HSE06 ΔSCF on r2SCAN+rVV10 geometries run on SiO2(0001) (α-quartz, 9.7 geminal silanols/nm²), N atom (in C12H31N4W; bonded to C and W; N-C 1.43 Å, N-W 1.76 Å) of reacted W(NtBu)2(NMe2)2 (turned into C12H31N4W (with H from the slab, on O)), areal coverage of 0.70 per square nanometer (remark: not checked against measurements; other products may be lower) finished: core-level N 1s binding-energy shift (relative to N bonded to C and W in gaseous W(NtBu)2(NMe2)2) = 0.02 eV